NbWV2S5Te3 (Pm, monoclinic) was studied in SCAN+rVV10, where its magnetic moment per atom equals 0.24 Bohr magnetons per atom.
FeNi5 (P4/mmm, tetragonal) was studied in LDA, where its magnetic moment per atom equals 0.91 Bohr magnetons per atom.